First-principles data

An ordered monolayer of the phosphonic acid C10H6F17O3P (R-PO(OH)2 → RPO3* + H2, R = 1H,1H,2H,2H-perfluorodecyl) on pristine Cu(111) (molecules packed at 3.64 per nm², 2 to a cell) was studied in rev-vdW-DF2 (remark: this kind of calculation missed its lab check; such tilts were far too large), where its mean polar angle of the tail axes w.r.t. the surface normal equals 29.5 deg. Within rev-vdW-DF2, an ordered monolayer of the sulfonic acid C8H18O3S (R-SO3H → RSO3* + H*, R = octyl, H* on a surface anion) on clean (0001) facet of α-phase Al2O3 (molecules packed at 3.41 per nm², 2 to a cell) (remark: this kind of calculation missed its lab check; such tilts were far too large) is found to have a mean polar angle of the tail axes w.r.t. the surface normal of 51 deg.